DFT results

| formula | system | functional | remark | result |
|---|---|---|---|---|
| SiH3N(C(CH3)(NCH3))(CH3) surface species on ruthenium (10-15) | - | detailed balance with unit sticking on optB88-vdW//rev-vdW-DF2 | the same calculation in rev-vdW-DF2 missed its lab check on binding energies | log10 k_des (s⁻¹) at 200 °C -25.7; log10 k_des (s⁻¹) at 300 °C -17.5; log10 k_des (s⁻¹) at 400 °C -11.8 |
| one Re atom on free-standing graphene with a six-atom hole (one ring) whose 6 rim atoms each carry one H | - | rev-vdW-DF2 on r²SCAN+rVV10 geometries | the same calculation in r2SCAN+rVV10 missed its lab check; a lower state that displaces an atom of the sheet isn't counted | relative energy of the deepest site (zero: adatom on pristine sheet) -0.50 eV |
| anion dissociation (CH2SH⁻ → H2CS⁻ + H, gas phase) | parent molecule: sulfanylmethyl radical | ωB97M-V//ωB97X-D3(BJ) | not checked against measurements | energy change on dissociation at 0 K 1.90 eV |
| the reaction SiHCl3* → SiCl3* + H* on Rh(211) | - | harmonic transition-state theory on rev-vdW-DF2 | this method missed its lab check on barriers; it probably has a faster way to split; further bonds break past the saddle | log10 of the forward rate coefficient in s⁻¹ at 200 °C 12.5; log10 of the forward rate coefficient in s⁻¹ at 300 °C 12.6; log10 of the forward rate coefficient in s⁻¹ at 400 °C 12.6; log10 of the reverse rate constant in s⁻¹ at 300 °C, per site at unit coverages -3.1; log10 of the reaction probability per gas-surface collision at 300 °C 0.0 |
| amorphous HfO2 surface with an OH density of 6.7 nm⁻² | tetrakis(tert-butoxo)hafnium adsorbed on a full inhibitor layer of aniline (bound by aniline + OH* → C6H6N* + H2O; 4.2 per nm²), less one molecule per cell,, simulation cell cross-section 1.19 nm² | transition-state theory on ωB97M-V//r²SCAN+rVV10 | not checked against measurements; crowded by its periodic images; one patch of a glass that a learned potential made; with estimated vibrations | activation energy for molecular desorption from the Arrhenius equation at 250 °C 1.29 eV; 150 °C rate constant for desorption as the intact molecule, as log10(k/s⁻¹) 5.4; 250 °C rate constant for desorption as the intact molecule, as log10(k/s⁻¹) 8.4; 350 °C rate constant for desorption as the intact molecule, as log10(k/s⁻¹) 10.4 |
| a-InZnO (In:Zn = 1:3) | O atom (bonded to 4 Zn; 3.34 Å from the defect) at an O vacancy (charge 0; the missing O was bonded to 4 Zn; nearest metals Zn at 1.5 Å, Zn at 1.9 Å, Zn at 2.2 Å, Zn at 2.3 Å and Zn at 3.3 Å) | r2SCAN meta-GGA | not checked against measurements; a learned potential made the glass; includes a lasting rearrangement of the glass; with the core hole its sign may differ | ΔE_B(O 1s, initial state) with respect to the pristine-film O average 0.13 eV; O 1s binding energy shift without final-state effects, relative to the same atom in the absence of the defect 0.24 eV |
| amorphous Si2N2O (1.7 NH2/nm², 3.4 OH/nm², 3.4 NH/nm²) | full inhibitor layer of butanethiol (bound by BuSH + NH2* → C4H9S* + NH3), surface cell area 1.18 nm², 1.7 molecules nm⁻² | ωB97M-V//r²SCAN+rVV10 | r2SCAN+rVV10 missed its lab check on layers' densities and losses; another form might fill its gaps; one patch of a glass that a learned potential made; the slab has a lower form; this layer may not form | average energy change of the reaction per molecule -0.29 eV; ΔE_r of re-attaching the weakest-held molecule -0.25 eV |
| I⁺ fragment ion production via e⁻ + GaClI → GaCl + I⁺ + 2e⁻ in the gas phase | - | CCSD(T)//ωB97X-D3(BJ) | not checked against measurements | 0 K thermochemical limit for the reaction 11.05 eV |